First-principles data

PBEsol gives Ca3Ta2O8 (space group C2/m, #12) a lowest zone-center optical phonon frequency (negative if imaginary) of 51.49 cm^-1, a direction-averaged optical dielectric constant of 3.631 and a mean long-wavelength refractive index of 1.905.